Simulation summary

Calculations on the (B_Si + C_Si) complex in zinc-blende SiC (3C polytype, charge 0, spin 1/2, about Cs symmetry, nucleus: C with 4 C at 1.57 to 1.68 Å, part of the defect, 1.57 Å from the atom with the most spin) with PBEsol on HSE06 geometries yield an isotropic HFCC for ¹³C of -16.9 MHz, a dipolar part of the ¹³C hyperfine interaction, (A∥ − A_iso)/2 of 0.86 MHz and a Voronoi spin population of the atom of 0.001 electrons.

Calculations on Y on C's site in C (Fd-3m) (charge 0, spin 1/2, about Cs symmetry, nucleus: C with 4 C at 1.51 to 1.54 Å, 3.6 Å from the atom with the most spin, mean of 2 alike) with PBEsol on HSE06 geometries yield an isotropic HFCC for ¹³C of 7.74 MHz, a dipolar part of the ¹³C hyperfine interaction, (A∥ − A_iso)/2 of 1.15 MHz and a Voronoi spin population of the atom of 0.009 electrons.